BeCdSeTe [Pmm2], +1.5% biaxial strain in the (100) plane / HSE06 / unit cell dimension a: 4.002 Å / lattice parameter b: 4.192 Å / c-axis lattice parameter: 6.153 Å / D_calc: 5.276 g/cm^3 / mean distance to the closest neighbouring atom: 2.455 Å / minimum distance from Te to its nearest neighbors: 2.487 Å
K2CdZnP2 [P-6m2] / PBEsol / frequency of the lowest Γ-point optical mode (negative values denote imaginary frequencies): 53.93 cm^-1